DFT results

RPBE gives a (001)-oriented Ga3 In8 Mg1 N8 Ni26 Pd2 surface (space group Pm) an O adsorption energy (RPBE) of 0.92 eV, a CO adsorption energy (RPBE) of -1.03 eV and a ΔE_O* − ΔE_CO* from RPBE of 1.95 eV. RPBE predicts that a (103)-oriented Ir2 Os1 surface (space group I4/mmm) has an O adsorption energy (RPBE) of 0.38 eV, a N adsorption energy (RPBE) of -0.44 eV and a difference in energy of adsorption (N minus O) at the GGA-RPBE level of -0.82 eV. RPBE predicts that a (001)-oriented Au6 Cu6 Pd1 Zn3 surface (space group P4/mmm) (slab: large) has an O adsorption energy (RPBE) of 2.63 eV, an OOH adsorption energy (RPBE) of 4.42 eV and a ΔE_O* − ΔE_OOH* from RPBE of -1.79 eV. RPBE predicts that a (111)-oriented Al1 Cu1 Ni2 surface (space group P4/mmm) has an O adsorption energy (RPBE) of -0.20 eV.